Simulation summary

Task: estimate the PET-OMat-S (machine-learned potential) result for Co3RuPd4Si4 [I-42m] (remark: doubtful: the cell and its end members may not have kept one structure).
Answer: ΔE_mix vs. P4/nmm CoPdSi and P4/nmm RuPdSi 4.080 meV atom⁻¹